Computed values

- In2Al3Sb5 in P1, V_Al^0 (site 3 of 3), 30-site supercell: DFT-PBE mean outward relaxation of the nearest neighbours around the defect -0.305 Å, maximum displacement of a host atom from its unrelaxed position 0.706 Å
- HfZrO4 in I41/a, neutral Zr-on-Hf antisite, 24-atom cell: DFT-PBEsol mean outward relaxation of the nearest neighbours around the defect 0.005 Å, maximum displacement of a host atom from its unrelaxed position 0.015 Å
- TaNbW2C4 in P3m1, V_C^0 (next to 3 Nb and 3 W), 32-site supercell: DFT-PBEsol mean outward relaxation of the nearest neighbours around the defect 0.068 Å, maximum displacement of a host atom from its unrelaxed position 0.101 Å
- ZrN in I4/mmm, neutral N vacancy, under +3% of biaxial strain in the (001) plane, 32-atom cell: DFT-PBE mean outward relaxation of the nearest neighbours around the defect 0.065 Å, maximum displacement of a host atom from its unrelaxed position 0.087 Å
- Sn3Si5 in R3m, V_Si^0 (site 2 of 5), 32-site supercell: DFT-PBE mean outward relaxation of the nearest neighbours around the defect -0.176 Å, maximum displacement of a host atom from its unrelaxed position 0.189 Å
- TaNbN2 in P-6m2, V_Nb^0, 36-site supercell: DFT (LDA) mean outward relaxation of the nearest neighbours around the defect 0.104 Å, maximum displacement of a host atom from its unrelaxed position 0.155 Å
- PbSi4Ge5 in Cm, V_Ge^0 (site 4 of 5), 30-site supercell: DFT-PBEsol mean outward relaxation of the nearest neighbours around the defect -0.601 Å, maximum displacement of a host atom from its unrelaxed position 1.919 Å
- Zr3TiN4 in P4/mmm, V_Zr^0 (site 2 of 2), (001)-oriented, in-plane biaxial strain of +0.75%, supercell size 32 atoms: DFT-PBE mean outward relaxation of the nearest neighbours around the defect 0.050 Å, maximum displacement of a host atom from its unrelaxed position 0.199 Å
- L12 Pd3Pt in Pm-3m, neutral Pt vacancy, 32-atom cell: DFT-PBE mean outward relaxation of the nearest neighbours around the defect -0.038 Å, maximum displacement of a host atom from its unrelaxed position 0.038 Å
- AlB2-type VB2 in P6/mmm, neutral V vacancy, 24-atom cell: DFT-r2SCAN mean outward relaxation of the nearest neighbours around the defect -0.030 Å, maximum displacement of a host atom from its unrelaxed position 0.033 Å
- tetragonal SrTiO3 in I4/mcm, Ti_Sr^0, 40-site supercell: DFT-PBEsol mean outward relaxation of the nearest neighbours around the defect -0.088 Å, maximum displacement of a host atom from its unrelaxed position 0.569 Å
- hP12-WB2 in P63/mmc, V_B^0 (site 1 of 3), 48-site supercell: DFT-PBEsol mean outward relaxation of the nearest neighbours around the defect 0.004 Å, maximum displacement of a host atom from its unrelaxed position 0.065 Å
- Ti2SiGe in C2/m, neutral Ge vacancy, 32-atom cell: DFT-PBE mean outward relaxation of the nearest neighbours around the defect -0.058 Å, maximum displacement of a host atom from its unrelaxed position 0.154 Å
- Nb2W2Se5Te3 in P3m1, Nb_W^0 (site 2 of 2), 36-site supercell: rev-vdW-DF2 mean outward relaxation of the nearest neighbours around the defect 0.035 Å, maximum displacement of a host atom from its unrelaxed position 0.056 Å
- Ga3PO7 in R3m, neutral O vacancy (1-fold site), 33-atom cell: DFT (LDA) mean outward relaxation of the nearest neighbours around the defect -0.206 Å, maximum displacement of a host atom from its unrelaxed position 0.206 Å
- rhombohedral Al4C3, V_C^0 (5-fold site), 28-site supercell: DFT-PBE mean outward relaxation of the nearest neighbours around the defect -0.009 Å, maximum displacement of a host atom from its unrelaxed position 0.242 Å
- Sc5InN6 in P2/m, V_N^0 (site 1 of 4), 24-site supercell: DFT-PBEsol mean outward relaxation of the nearest neighbours around the defect 0.038 Å, maximum displacement of a host atom from its unrelaxed position 0.153 Å
- HfZrC2 in R-3m, V_Hf^0, 28-site supercell: DFT-r2SCAN mean outward relaxation of the nearest neighbours around the defect 0.133 Å, maximum displacement of a host atom from its unrelaxed position 0.134 Å
- HfZr2N3 in P-3m1, V_N^0 (next to 3 Hf and 3 Zr), 24-site supercell: DFT-PBEsol mean outward relaxation of the nearest neighbours around the defect 0.037 Å, maximum displacement of a host atom from its unrelaxed position 0.038 Å
- RuIr6 in C2/m, V_Ir^0 (next to 10 Ir and 2 Ru), 28-site supercell: DFT-PBEsol mean outward relaxation of the nearest neighbours around the defect -0.024 Å, maximum displacement of a host atom from its unrelaxed position 0.038 Å
- MgZnO2 in P3m1, V_Zn^0, 36-site supercell: DFT-PBEsol mean outward relaxation of the nearest neighbours around the defect 0.282 Å, maximum displacement of a host atom from its unrelaxed position 0.627 Å
- HfZrAl in Ima2, neutral Hf-on-Zr antisite, 24-atom cell: DFT (LDA) mean outward relaxation of the nearest neighbours around the defect -0.005 Å, maximum displacement of a host atom from its unrelaxed position 0.019 Å
- Al in Fm-3m, neutral Al vacancy, 36-atom cell: DFT-r2SCAN mean outward relaxation of the nearest neighbours around the defect -0.048 Å, maximum displacement of a host atom from its unrelaxed position 0.048 Å
- wurtzite MgTe, V_Mg^0, 36-site supercell: DFT-PBE mean outward relaxation of the nearest neighbours around the defect -0.060 Å, maximum displacement of a host atom from its unrelaxed position 0.131 Å